Simulation summary

With r2SCAN, we obtain for dissolved Sc in titanium disilicide (No. 70) (element-rich limits at μ$_{i}$ = μ$_{i}$(pure element) or where a vacancy formation energy reaches zero, other compounds neglected) (remark: this method missed its lab check; this route is in doubt) a Ti-rich equilibrium activation enthalpy of diffusion via V_Ti, with its most stable site as the zero of energy of 8.56 eV and a Q (V_Ti mechanism, equilibrium, Si-rich, from the most stable site) of 6.40 eV.